Simulation summary

At the HSE06 level, Lu2GeO in P4/nmm shows a D_calc of 9.58 g/cm³.

At the rev-vdW-DF2 level, LiCuTe in R-3m shows a D_calc of 5.34 g/cm³ and an energy relative to competing phases of 100 meV atom⁻¹.

At the r2SCAN+U level, Sr7Mn2O11 in I4/mmm shows a D_calc of 5.24 g/cm³ and an energy relative to competing phases of 30 meV atom⁻¹.

According to r2SCAN, Ba2(BO3)Br in P-3m1 has a D_calc of 4.68 g/cm³, an energy relative to competing phases of -18 meV atom⁻¹ and an E_coh per atom of 5.84 eV per atom.

According to r2SCAN, Mg3TiH8 in Pm-3m has a D_calc of 2.15 g/cm³, an energy relative to competing phases of 65 meV atom⁻¹ and an E_coh per atom of 2.64 eV per atom.

At the PBE level, Li3ReO5 in P-1 shows a D_calc of 5.13 g/cm³, an energy relative to competing phases of 61 meV atom⁻¹ and an E_coh per atom of 5.04 eV per atom.

According to r2SCAN, KRhF7 in R3 has a D_calc of 3.35 g/cm³, an energy relative to competing phases of 66 meV atom⁻¹ and an E_coh per atom of 3.16 eV per atom.

At the PBE level, RbKTe in P4/nmm shows a D_calc of 3.06 g/cm³, an energy relative to competing phases of 26 meV atom⁻¹ and an E_coh per atom of 2.35 eV per atom.

According to r2SCAN, Mg2NiMn3O8 in C2/m has a D_calc of 4.54 g/cm³ and an E_coh per atom of 5.10 eV per atom.

According to r2SCAN+U, ilmenite-type NiMnO3 has a D_calc of 5.67 g/cm³ and an energy relative to competing phases of -42 meV atom⁻¹.

According to r2SCAN, LiNb3Br4 in P-1 has a D_calc of 5.34 g/cm³, an energy relative to competing phases of 293 meV atom⁻¹ and an E_coh per atom of 4.00 eV per atom.

According to r2SCAN+D4, SbB3O6 in C2 has a D_calc of 3.85 g/cm³ and an energy relative to competing phases of -26 meV atom⁻¹.

According to PBE, Lu2O3 (lutetium sesquioxide) in Fddd has a D_calc of 8.60 g/cm³, an energy relative to competing phases of 176 meV atom⁻¹ and an E_coh per atom of 6.89 eV per atom. Experiment gives Lu2O3 (phase not stated) a density of 9.42 g/cm³ (cubic).

According to r2SCAN, Sc4Ag2ZnSn2 in P-3m1 (NSP calculation) has a D_calc of 5.95 g/cm³, an E_coh per atom of 3.68 eV per atom and a N(EF) of 0.95 per eV per atom.

At the r2SCAN+U+rVV10 level, Pb3FeAs8O24 in P-31m shows a D_calc of 6.37 g/cm³ and an energy relative to competing phases of 36 meV atom⁻¹.

At the r2SCAN level, MgGe(BO3)2 in P-31c shows a D_calc of 4.06 g/cm³, an energy relative to competing phases of 19 meV atom⁻¹ and an E_coh per atom of 5.96 eV per atom.

At the r2SCAN level, NaMn2O4 in C2/c shows a D_calc of 4.25 g/cm³ and an E_coh per atom of 4.72 eV per atom.

At the r2SCAN level, NiSiP4 in P21/c shows a D_calc of 4.01 g/cm³, an E_coh per atom of 4.10 eV per atom and a N(EF) of 0.122 per eV per atom.

At the r2SCAN+rVV10 level, Cs8Co2S5I3 in Cm shows a D_calc of 3.86 g/cm³, an energy relative to competing phases of 83 meV atom⁻¹ and an E_coh per atom of 3.24 eV per atom.

At the r2SCAN level, K3InAs2 in Ibam shows a D_calc of 3.13 g/cm³, an energy relative to competing phases of -25 meV atom⁻¹ and an E_coh per atom of 2.39 eV per atom.

According to r2SCAN+rVV10, Tl2HgSiTe4 in I-42m has a D_calc of 7.58 g/cm³, an energy relative to competing phases of -19 meV atom⁻¹ and an E_coh per atom of 2.79 eV per atom. When it is measured, the density is 7.687 g/cm³ (tetragonal, X-ray density).

At the r2SCAN+D4 level, HSF in P21 shows a D_calc of 2.35 g/cm³ and an energy relative to competing phases of 413 meV atom⁻¹.

According to r2SCAN, AgPbF4 in I4/mcm has a D_calc of 6.83 g/cm³, an energy relative to competing phases of -15 meV atom⁻¹ and an E_coh per atom of 3.50 eV per atom.

At the r2SCAN level, ThMn2Si2 in I4/mmm shows a D_calc of 7.49 g/cm³, an E_coh per atom of 4.98 eV per atom and a N(EF) of 0.36 per eV per atom.